DFT results

Ti6CoBi2 in P-62m was studied in r2SCAN+SOC, where its orbital moment of Co for c-axis magnetisation equals 0.017 μB.
ZrCrPt6 intermetallic in P4/mmm was studied in r2SCAN+SOC, where its orbital moment of Cr for c-axis magnetisation equals 0.074 μB and its Cr orbital moment for magnetization along [110] equals 0.083 μB.
Fe2CoAlC in P4/mmm was studied in r2SCAN+SOC, where its iron orbital moment m_orb for the [1 1 −0.35] spin direction equals 0.050 μB, its cobalt orbital moment m_orb for the [1 1 −0.35] spin direction equals 0.057 μB, its iron orbital moment m_orb for the [0.17 0.17 1] spin direction equals 0.033 μB and its cobalt orbital moment m_orb for the [0.17 0.17 1] spin direction equals 0.067 μB.
CoNi3Rh3 intermetallic in P63/m was studied in r2SCAN+SOC, where its orbital moment of Rh for c-axis magnetisation equals 0.073 μB, its local orbital moment on Co for spin quantisation along the a axis equals 0.086 μB and its local orbital moment on Rh for spin quantisation along the a axis equals 0.070 μB.